Computed values

We ran HSE on substitutional Ni on the vanadium site (Ni_V) (next to 3 C and 3 N) in Zr₄V₂C₃N₃ (P3m1, #156) (1 of 6 replaced) (remark: doubtful: a missing or small moment may come from starting with too little spin, or none) and found that its total magnetic moment per cell is 0.040 μ_B and its highest spin magnetic moment among all atomic sites is 0.026 μ_B.

When substitutional Br on the Se site (Br_Se) in KLi₂SbSe₄ (I4̄2m, #121) (1 of 16 replaced) is calculated with MS1, the total magnetic moment per cell is 0.999 μ_B and the highest spin magnetic moment among all atomic sites is 0.175 μ_B.

When substitutional Mn on the Fe site (Mn_Fe) in FeB₄O₇ (Cmcm, #63) (1 of 4 replaced) is calculated with GAM, the total magnetic moment per cell is 17 μ_B and the highest spin magnetic moment among all atomic sites is 4.574 μ_B.

We ran r²SCAN+D3(BJ) on substitutional Cl on the O site (Cl_O) (site 3 of 4) in Na₂Ca₂C₃O₉ (Amm2, #38) (11.1% Cl doping) and found that its total magnetic moment per cell is 1 μ_B and its highest spin magnetic moment among all atomic sites is 0.228 μ_B.